Simulation summary

triclinic C7H8O3 (space group #2)
functional: r2SCAN+rVV10 shifted to the HSE06 gap
refractive index n at 25° from [010] (λ = 589 nm): 1.53
n (λ = 589 nm, E at 11° to a): 1.79
refractive index at 589 nm approximately along c*: 2.05

triclinic Ti2Cr3Mn3O16 (space group #1)
functional: hybrid DFT (HSE06)
calculated lowest direct bandgap: 2.26 eV

skippenite (Bi2TeSe2) (space group R-3m)
functional: r2SCAN+rVV10
bulk modulus: 33 GPa

tetragonal Rh2V3 (space group #139)
functional: DFT (r2SCAN)
reflectance at 450 nm: 62 %
reflectance at 550 nm: 64 %
reflectance at 633 nm: 67 %
reflectance at 650 nm: 67 %

tetragonal CuPt3Sc2Si4 (space group #115)
functional: DFT (r2SCAN)
EFG Vzz (Sc): 2.14 ×10²¹ V/m²
asymmetry parameter of the electric field gradient at Sc: 0.10
size of the Sc NMR quadrupolar coupling CQ: 11.4 MHz
highest nuclear quadrupole resonance frequency of scandium: 2.44 MHz
EFG Vzz (Cu): 0.76 ×10²¹ V/m²
asymmetry parameter of the electric field gradient at Cu: 0.00

FrEuSiS4 (space group P212121), 151Eu Mössbauer spectrum
functional: r2SCAN+rVV10
Eu isomer shift relative to EuF3: -3.1 mm/s

cubic InFe4Sc (space group #216)
functional: DFT (r2SCAN)
volume: 14.8 Å3/atom

Mg2Ir5GaB2 (space group P4/mbm)
functional: DFT (r2SCAN)
electron occupation of the 5d subshell per iridium atom: 8.1
centroid of the occupied Ir 5d PDOS (EF = 0): -3.14 eV
electron occupation of the 4s subshell per gallium atom: 1.1
centroid of the occupied Ga 4s PDOS (EF = 0): -7.83 eV
electron occupation of the 4p subshell per gallium atom: 2.5
centroid of the occupied Ga 4p PDOS (EF = 0): -4.30 eV